First-principles data

PBE0-D3(BJ)//ωB97X-D3(BJ) gives the reactant complex (RC) for the insertion reaction CuI + SiCl₂ → Cu(SiCl₂I) in the gas phase (spin-zero state) (remark: not checked against measurements) a H_rel (298 K, separated reactants as zero) of -143.7 kJ/mol.
r²SCAN+rVV10 predicts that the reaction Ge-H* + Ti(NMe2)4 → Ge-Ti(NMe2)3* + HNMe2 (ligand exchange on a hydrogen-ended surface) on H-covered Ge(100)-(2×1) at 1 ML (one H per dimer atom) (lateral cell area of 1.28 nm²) has a ΔZPE‡ (transition state minus adsorbed state) of -0.03 eV, a ΔZPE of the transition state relative to the separated reactants of -0.02 eV, a ZPE contribution to the adsorption energy of the precursor state before reaction of 0.02 eV and a ZPE correction to the reaction energy, separated reactants → separated products of 0.12 eV.
HSE06 predicts that a C–S defect pair (C_N–S_N) in wurtzite aluminum nitride (P6₃mc) (global-minimum configuration found for each charge state) (remark: not checked against measurements) has a lowest principal elastic dipole moment at charge +1 and EF = Ev (positive sign: defect expands the lattice) of 16.2 eV, a middle principal elastic dipole moment at charge +1, Fermi level at VBM (sign convention: positive expands the crystal) of 20.1 eV and a largest principal value of the elastic dipole tensor in charge state +1 with the Fermi level at the VBM (positive for lattice expansion) of 24.8 eV.
PBEsol ΔSCF on r²SCAN+rVV10 geometries predicts that a Cl atom (in Cl2HSi; bonded to Si, and to Ga of the surface) of reacted SiHCl3 (split into Cl2HSi (on Ga and O) and Cl (on Ga)) on clean β-Ga₂O₃(010) surface (adsorbed at an areal density of 0.73/nm²) (remark: not checked against measurements; the surface is metastable, as it has a lower form; other products may be lower) has a Cl 2p3/2 binding energy shift relative to Cl bonded to Si in gas-phase SiHCl₃ of -0.05 eV.
r²SCAN+rVV10 predicts that a Mo atom (bonded to 2 O and 2 Cl, and to O of the surface) of intact adsorbed MoO2Cl2 on surface-hydroxylated anatase TiO₂(001) (4.7 OH_t/nm²) (adsorbed at an areal density of 0.78/nm²) (remark: the real surface's full reconstruction is left out) has a min. Mo-O bond distance of 1.68 Å, a largest bonded Mo–O distance of 1.75 Å, a min. Mo-Cl bond distance of 2.26 Å, a largest bonded Mo–Cl distance of 2.50 Å, a Mo–O bond length to the surface of 1.93 Å and a height relative to the topmost heavy atom of the surface before adsorption of 1.0 Å.
r²SCAN+rVV10 predicts that the ligand transfer F* + GaCl3 → Cl* + GaFCl2, which hands Cl to a top La atom (originally bonded to 9 F) on (0001) LaF₃ surface (A = 1.33 nm² per surface cell) (remark: this method missed its lab check on barriers; a higher saddle may lie on the way; a lower path may exist) has an energy barrier from the adsorbed state of 1.08 eV, an apparent activation barrier relative to the separated reactants of -0.68 eV and a reverse barrier from the adsorbed products of 0.30 eV.
r²SCAN predicts that a Co dopant on a Sn site (Co_Sn) in cassiterite (tin dioxide) (M_tot = 2 μ_B at q = +1, M_tot = 1 μ_B at q = 0) (remark: the spin is unsure; one charge would lose its carrier to a band) has a ΔQ in the one-dimensional configuration coordinate diagram (+1/0) of 1.27 amu^½ Å and a maximum ionic displacement between the +1 and 0 charge states of 0.05 Å.
harmonic transition-state theory on r²SCAN+rVV10//rev-vdW-DF2 gives the reaction Hf(MeCp)2(CH3)* → Hf(MeCp)(CH3)* + (MeCp)* on Si-terminated HfSi(210) (axes b < c < a) (remark: the same calculation in rev-vdW-DF2 missed its lab check on barriers) a log10 of the rate constant of the forward reaction in s⁻¹ at 200 °C of 9.0, a log10 of the rate constant of the forward reaction in s⁻¹ at 300 °C of 9.7, a log10 of the rate constant of the forward reaction in s⁻¹ at 400 °C of 10.2 and a 300 °C reverse rate constant per site at unit coverages, log10(k/s⁻¹) of 6.0.